DFT (r2SCAN) run on hexagonal NbTiZr₂N₄ (No. 187), neutral N vacancy (V(N)) (7-fold site), 72-atom supercell finished: DOS within ~0.4 eV of E_F = 0.347 states/eV per atom